DFT results

Formula  Symmetry  Theory  Remark  Energy of mixing from TiAuAl and TiAuTl in the F-43m structure [meV/atom]
cubic Ti4Au4Al3Tl  P-43m  vdW-DF-cx  doubtful: it includes the strain energy of another functional's geometry  -1.485